Simulation summary

ideal beta-cristobalite SiO2, +1.2% uniaxial strain along [111]
functional: LDA
lowest zone-center optical phonon frequency (negative if imaginary): -92.24 1/cm

W2ReO9 in P-3m1
functional: MACE-MPA-0 (machine-learned potential)
lowest zone-center optical phonon frequency (negative if imaginary): 74.12 1/cm

BaAg4PSb in R3m
functional: PET-MAD-S 1.6 (machine-learned potential)
lowest zone-center optical phonon frequency (negative if imaginary): 16.34 1/cm

TiZrS4 in P3m1, +1.5% uniaxial strain along [11-20], other dimensions held
functional: PET-MAD-S 1.6+D3(BJ) (machine-learned potential)
lowest zone-center optical phonon frequency (negative if imaginary): 22.28 1/cm